Simulation summary

formula & space group & system & method & substitutional energy [eV] \\
\hline
Ag2CdSnSSe3 & Cm & I substituting for Se (site 2 of 2), 1 in 12 & GGA-PBEsol & 0.31 \\